Computed values

Task: estimate the transition-state theory on optB88-vdW//r2SCAN+rVV10 (no better than guessing on published processes) result for the initial uptake of TaCl5 after the inhibitor aniline (100 Pa; a layer with a one-molecule gap in each cell wherever it stays) on adsorbate-free W(110) against non-crystalline Si3N4 with 4.3 NH2 and 4.3 NH per square nanometre (partial pressure of the precursor: 10 Pa) (remark: r2SCAN+rVV10 missed its lab check on sticking probabilities; first steps on ideal surfaces, not a film's selectivity; one patch of a glass that a learned potential made; the slab has a lower form; this approach missed its lab check on selectivity; uptake on W(110) may be too high).
Answer: log10 of the uptake rate ratio of W(110) to Si3N4 at 250 °C 0.0, log10 of the uptake rate ratio of W(110) to Si3N4 at 400 °C 0.0 and log10 of the uptake rate ratio of W(110) to Si3N4 at 550 °C 0.1